Computed values

Formula & Symmetry & Theory & Calculated least direct gap [eV] \\
\hline
Tl4Si5O12 & #15 & DFT-HSE06 & 4.16 \\